## WMoSe4 [Pmma], sheet, 1 layer
r2SCAN+rVV10 results
remark: doubtful: it includes the strain energy of another functional's geometry
formation energy: -0.61 eV/atom

## tetragonal Sn4SrBa3O12 [P-42m]
PBE results
formation energy: -2.17 eV/atom

## Mn2NiAg [P4/mmm]
MACE-MPA-0 (machine-learned potential) results
formation energy: 0.11 eV/atom

## triclinic SnGeTeSe [P1]
PET-OMat-S (machine-learned potential) results
formation energy: -0.25 eV/atom

## NiSi2 [Fm-3m]
PBEsol results
formation energy: -0.45 eV/atom
lab value: formation enthalpy -94.2 kJ/mol (298 K)

## orthorhombic FeSc5HfSb2 [Amm2]
PBEsol results
formation energy: -0.57 eV/atom

## orthorhombic TiHfSi2 [Pmn2_1]
PET-MAD-S 1.6 (machine-learned potential) results
formation energy: -0.82 eV/atom

## monoclinic Ga3As2PO12 [C2]
r2SCAN results
formation energy: -1.87 eV/atom

## ScInGa2O6 [Cm]
PBE results
remark: doubtful: it includes the strain energy of another functional's geometry
formation energy: -2.12 eV/atom

## In2SeS [R3m], sheet, 1 layer
LDA results
remark: doubtful: it includes the strain energy of another functional's geometry
formation energy: -0.52 eV/atom

## Bi2InSbS2Te4 [Pm]
LDA results
remark: doubtful: it includes the strain energy of another functional's geometry
formation energy: -0.29 eV/atom

## monoclinic GaIn3Se3S [Pm]
r2SCAN+D3(BJ) results
formation energy: -0.68 eV/atom

## monoclinic Zn2Mg3Cd3S5Se3 [Cm]
PBE+D3(BJ) results
remark: doubtful: it includes the strain energy of another functional's geometry
formation energy: -0.93 eV/atom

## trigonal BiAlV [P3_112]
TPSS results
remark: doubtful: it includes the strain energy of another functional's geometry
formation energy: 0.20 eV/atom

## orthorhombic TaAgS3 [Cmcm]
r2SCAN results
formation energy: -0.82 eV/atom

## theta-TaN
PET-MAD-S 1.6 (machine-learned potential) results
formation energy: -1.34 eV/atom
lab value: TaN (phase not stated): formation enthalpy -58.2 kcal/mol (298 K)

## orthorhombic ZrHf2CaBa2O9 [Amm2]
LDA results
remark: doubtful: it includes the strain energy of another functional's geometry
formation energy: -3.66 eV/atom

## orthorhombic Pd2GeSi [Pmn2_1]
PET-OMat-S (machine-learned potential) results
formation energy: -0.48 eV/atom

## trigonal Ta6C2N [P312]
PBE results
formation energy: -0.72 eV/atom

## monoclinic Nb2Br5Cl3 [Cm]
optB86b-vdW results
remark: doubtful: it includes the strain energy of another functional's geometry
formation energy: -1.30 eV/atom

## SnGeSb4Se8 [C2/m], sheet, 1 layer
PET-MAD-S 1.6 (machine-learned potential) results
remark: doubtful: it includes the strain energy of another functional's geometry
formation energy: -0.24 eV/atom

## 2H-WTe2 [P63/mmc], sheet, 1 layer
optB86b-vdW results
formation energy: 0.04 eV/atom

## orthorhombic NiTiGe2 [Pmn2_1]
LDA results
remark: doubtful: it includes the strain energy of another functional's geometry
formation energy: -0.41 eV/atom

## trigonal ZnCdSeTe [P3m1]
PET-OMat-S (machine-learned potential) results
formation energy: -0.50 eV/atom

## orthorhombic GaAl7P2As6 [Imm2]
PBE results
remark: doubtful: it includes the strain energy of another functional's geometry
formation energy: -0.49 eV/atom

## trigonal CuNiCo [P3m1]
MACE-MPA-0 (machine-learned potential) results
formation energy: 0.06 eV/atom

## AgCoAlO3 [Imm2]
r2SCAN results
remark: not the ground state; doubtful: it includes the strain energy of another functional's geometry
formation energy: -1.64 eV/atom

## monoclinic In2Ga2P3Bi [Cm]
PBEsol results
formation energy: -0.13 eV/atom

## rhombohedral WSeTe [R3m]
r2SCAN+D3(BJ) results
formation energy: -0.32 eV/atom

## monoclinic SnTaS2Se2 [Pm]
r2SCAN+D3(BJ)-ATM+SOC results
remark: doubtful: it includes the strain energy of another functional's geometry
formation energy: -0.75 eV/atom

## PtCoSi4 [R-3m]
MACE-MPA-0 (machine-learned potential) results
formation energy: -0.46 eV/atom

## orthorhombic TlRbTe [Pnma]
PET-OMat-S (machine-learned potential) results
formation energy: -0.68 eV/atom